Computed values

Compound; Space group; Functional; Elastic-constant Debye temperature TD [K]
ordered PbS₀.₅Te₀.₅; R3̄m; SevenNet-l3i5 (machine-learned potential); 176.6